| formula | space group | system | method | remark | result |
|---|---|---|---|---|---|
| ZrNbGa | No. 139 | under uniaxial strain of +3% in the [110] direction | DFT-r2SCAN | - | mean ε_trans -0.511 % |
| Fe6SiC2F6 | No. 162 | in the unit cell of Ti6SiC2F6 | r2SCAN+rVV10 | - | mean nearest-neighbour distance 2.062 Å; ⟨d⟩ from the Fe site to its 6 NNs 2.179 Å |
| Li2FeGeSe4 | Pmn21 | - | PET-OMat-S (machine-learned potential) | without LO-TO splitting | maximum zone-center phonon frequency (no LO-TO splitting) 335 1/cm |
| Mg2CoCuO6 | No. 146 | - | DFT-r2SCAN | - | net spin moment 0.40 μB/atom |
| K2PdO2 | No. 36 | - | DFT-r2SCAN | doubtful | CBM effective mass 2.19 m_e |
| Tl2PbZn2S4 | No. 12 | - | DFT-r2SCAN | - | CBM effective mass 0.34 m_e |
| Ca2LuPd7P3 | No. 119 | - | MACE-MPA-0 (machine-learned potential) | - | c44 27.19 GPa; ν_VRH 0.358; aggregate compressional wave velocity V_P 4.292 km s⁻¹; transverse wave speed c_T in a polycrystalline solid 2.020 km s⁻¹; elastic Debye temperature θ_D 259.4 K |
| VPt4S6Se4 | No. 156 | - | rev-vdW-DF2 | - | DOS within ~0.4 eV of E_F 0.301 states/eV per atom; spin polarization near E_F 51.55 %; largest on-site spin moment 1.366 Bohr magnetons |
| MnVSe3 | No. 11 | under biaxial strain of +1.5% in the (001) plane | DFT (LDA) | - | net spin moment 0.00 μB/atom |
| YMoN3 | Ama2 | - | PET-OMAD-S (machine-learned potential) | - | cell volume per atom 14.4 Å³/atom |
| CaCo2Sn2 | No. 139 | - | RPA@r2SCAN | - | E_form -0.17 eV/atom |
| BaTi2O5 | C2/m | +1.12% shear strain between [100] and [010] | DFT-r2SCAN | - | mean nearest-neighbour distance 1.976 Å; shortest center-to-vertex distance in the O coordination polyhedron 1.728 Å; longest O bond length in the first coordination shell 2.163 Å |
| SrMg2Pt | No. 63 | - | DFT-PBEsol | - | calculated electronic band gap 0.00 eV |
| NiAg | Pmma | - | HISS | doubtful: the cell isn't fully relaxed | net spin moment 0.51 μB/atom |
| Mg2Zn2STe3 | R3m | - | DFT-HSE06 | - | bulk modulus 44 GPa |
| In4Bi | No. 164 | - | RPA@r2SCAN | doubtful: it includes the strain energy of another functional's geometry | total-energy difference E − E_C2/m 14.26 meV atom⁻¹ |